| compound | symmetry | case | theory | remark | maximum site-projected spin moment [μ_B] | measured |
|---|---|---|---|---|---|---|
| Ta4WMo | - | (110) film, about 9 Å thick, with Cr for the outermost W | r2SCAN | doubtful | 3.058 | - |
| pyrochlore gadolinium hafnate | - | - | r2SCAN | - | 6.920 | - |
| famatinite Cu3SbS4 | I-42m, #121 | Co_Sb defect, 1 out of 4 | HSE06 | - | 2.208 | - |
| L12 CrPt3(311) | - | 5.8 Å thick | PBEsol | doubtful: the result may have an error that comes from the set-up or the analysis | 2.888 | - |
| copper(II) niobate | P-1, #2 | - | PBEsol+U | not the ground state | 0.697 | - |
| BaMnS2O8 | R-3, #148 | neutral Mn_i defect, supercell of 36 atoms | r2SCAN | - | 4.444 | - |
| GdCuO2 | - | (11-20) slab, around 7 Å in thickness, indices relative to the ordered structure's axes, outermost Gd exchanged for La | HSE06 | - | 6.910 | - |
| α-HoSF(100) | - | 3.7 Å thick | HSE06 | - | 3.941 | - |
| copper(II) metasilicate | Pmma, #51 | - | r2SCAN+D3(BJ) | not the ground state | 0.695 | - |
| Ta2Nb2CrN5(110) | I4mm, #107 | 4.3 Å thick | HSE06 | not the ground state | 3.081 | - |
| U2O2Te | I4/mmm, #139 | - | MS-B86bl | - | 2.688 | - |
| Ti4CrCN4 | R3m, #160 | neutral C_i defect, supercell of 40 atoms | HSE06 | - | 2.533 | - |
| TaIrCo4 | F-43m, #216 | neutral V_Ta defect, supercell of 24 atoms | HISS | - | 2.094 | - |
| cupric molybdate-III | - | - | r2SCAN | not the ground state | 0.686 | - |
| Ti7WO16 | P1, #1 | - | r2SCAN | - | 1.034 | - |
| ilmenite NiTiO3 | R-3 | - | BEEF-vdW | not the ground state | 1.533 | ordered moment = 2.3 μB (for Ni, neutron diffraction) |
| double perovskite Ba2YOsO6 | - | Hf_Y defect, 1 out of 4 | r2SCAN | not the ground state; doubtful: differences from other cells or methods may come from unequal k-meshes, smearings or other settings | 1.355 | - |
| alpha-nickel(II) molybdate | C2/m, #12 | Li_Mo defect (site 1 of 2), 1 out of 4 | PBE0-1/3 | doubtful | 1.737 | - |
| Ca2CuF8(100) | C2/m, #12 | 4.4 Å thick | PBEsol | - | 0.505 | - |
| zinc-blende TiC | F-43m | neutral Cu interstitial, 54-atom cell | r2SCAN | - | 0.038 | - |
| MnC2O6 | R-3, #148 | free-standing 2D crystal, 2-layer-thick film | LDA | - | 2.934 | - |
| Mg3MnO4(100) | I4/mmm, #139 | 10.6 Å thick | HSE06 | not the ground state | 4.381 | - |
| VS2N3Cl2 | P-1, #2 | P_N defect (next to 1 S and 1 V), 16.7% P-doped | HSE06+D3(BJ) | doubtful: differences from other cells or methods may come from unequal k-meshes, smearings or other settings | 1.030 | - |
| Cs2SrMnBr6(10-10) | P-3m1, #164 | 6.7 Å thick | HISS | - | 4.708 | - |